AM05 gives Nb replacing W (Nb_W) in WMoGe2Si2 (P4mm) (on 1 of 4 sublattice sites) (remark: doubtful: it includes the strain energy of another functional's geometry) a substitutional energy of -0.8 eV.
HSE06@PBE gives Y substituting for Zr in ZrHfO4 (P21/m) (1 in 4) a calculated widest band gap in the vicinity of the Fermi level of 5.143 eV, a calculated gap between the highest occupied and lowest unoccupied levels of 0.997 eV, a net μ_spin per cell of 1 μB and a largest local magnetic moment (spin contribution) of 0.264 μB.